Calculations on a free-standing (111) film of 2 cation layers cut from monoclinic (P21/c) ZrO2 (with 4 H2O taken up on each face per 49 Å² cell) with HSE06 on r2SCAN+rVV10 geometries (remark: the same calculation in r2SCAN+rVV10 missed its lab check) yield a surface energy (mean of both faces, relative to the crystal and free H2O at 0 K) of -0.08 J/m² and an energy change from the bare film (per H2O taken up, negative if favorable) of -1.001 eV.
Calculations on a Pbcn HfO2 (001) slab in vacuum (5 cation layers) (Miller indices referred to a 4.9 × 5.7 × 5.2 Å cell, clean surface) with r2SCAN+rVV10 (remark: not checked against measurements) yield a surface energy (mean of both faces) of 2.03 J/m², an energy relative to the bulk monoclinic (P21/c) phase of 828.3 meV per cation, an energy of the crystal that it was cut from relative to the bulk monoclinic (P21/c) phase of 120.4 meV per cation and a magnitude of the difference between its faces' vacuum levels of 0.00 eV.
With PBEsol on r2SCAN+rVV10 geometries, we obtain for a free-standing (001) film of 6 cation layers cut from polar orthorhombic (Pca21) Hf0.5Zr0.5O2 (polar axis c, Hf and Zr in alternate planes, at -3% biaxial strain, with 1 × (OH⁻ added on the positive face and H⁺ added on the negative face) per 25 Å² cell) (remark: not checked against measurements) a surface energy (mean of both faces, relative to the equally strained crystal and free H2O at 0 K) of 1.20 J/m², an energy relative to the bulk monoclinic (P21/c) phase without strain and free H2O at 0 K of 450.6 meV per cation and an energy of the equally strained crystal that it was cut from relative to the bulk monoclinic (P21/c) phase without strain of 141.2 meV per cation.
Calculations on the 6-cation-layer rutile (P42/mnm) TiO2(101) slab in vacuum (2 by 1 cell, each surface having taken up 5 H2O for every 50 Å²) with one-shot HSE06 on r2SCAN+rVV10 orbitals and geometries (remark: the same calculation in r2SCAN+rVV10 missed its lab check) yield a surface energy (mean of both faces, relative to the crystal and free H2O at 0 K) of -0.37 J/m² and an energy change from the bare film (per H2O taken up, negative if favorable) of -0.920 eV.
Calculations on a free-standing (01-12)-cut membrane of corundum-structured Al2O3 (R-3c) comprising 8 cationic layers (Miller indices referred to a 4.8 × 4.8 × 13.0 Å cell, clean surface) with r2SCAN+rVV10 (remark: not checked against measurements) yield a surface energy (mean of both faces) of 2.19 J/m², an energy relative to the bulk α (corundum, R-3c) phase of 414.9 meV per cation and a magnitude of the difference between its faces' vacuum levels of 0.00 eV.